gaseous Co(EtCp)2, name: bis(ethylcyclopentadienyl)cobalt by G0W0@ωB97X-D3(BJ)//ωB97X-D3(BJ) (remark: not checked against measurements) => binding energy of occupied level 31 (counted from the highest, with levels of like energy grouped) 24.5 eV, binding energy of occupied level 32 (counted from the highest, with levels of like energy grouped) 26.8 eV
gaseous MoCl4(thf)2, name: tetrachlorobis(tetrahydrofuran)molybdenum by G0W0@ωB97X-D3(BJ)//ωB97X-D3(BJ) (remark: not checked against measurements) => binding energy of occupied level 31 (counted from the highest, with levels of like energy grouped) 18.3 eV, binding energy of occupied level 32 (counted from the highest, with levels of like energy grouped) 20.6 eV, binding energy of occupied level 33 (counted from the highest, with levels of like energy grouped) 20.7 eV, binding energy of occupied level 34 (counted from the highest, with levels of like energy grouped) 23.1 eV, binding energy of occupied level 35 (counted from the highest, with levels of like energy grouped) 23.1 eV, binding energy of occupied level 36 (counted from the highest, with levels of like energy grouped) 23.6 eV